First-principles data

- CdF<sub>6</sub>NaRb<sub>2</sub> (space group #225): r²SCAN (remark: without LO-TO splitting) highest zone-center phonon 440 cm⁻¹